DFT results

RuPSe in #14, P = 3 GPa by r²SCAN -> lattice constant a 5.900 Å, lattice constant b 5.918 Å, lattice constant c 5.983 Å, density 7.242 g/cm³, mean distance to the nearest neighbour 2.378 Å, shortest distance from Se to its first shell of neighbours 2.378 Å; vs expt.: RuPSe (arsenopyrite type, P21/c) at ambient pressure: density = 7.14 g/cm³ (298 K, X-ray density)
RuIn3 in P42/mnm, +1% biaxial strain in the (110) plane by revTPSS -> calculated smallest direct gap 0.500 eV